Computed values

| compound | space group | case | functional | remark | result |
|---|---|---|---|---|---|
| orthorhombic Mo3ReS4Se4 | Pmm2 | neutral Se-on-Mo antisite defect (SeMo) (site 3 of 3), 24-atom cell, from the pure elements | MACE-MPA-0 (machine-learned potential) | doubtful: it includes the strain energy of another functional's geometry | formation enthalpy 5.13 eV |
| monoclinic La4Zn4Al3In | Pm | - | WC | doubtful: it includes the strain energy of another functional's geometry | formation energy from the elements -0.40 eV per atom |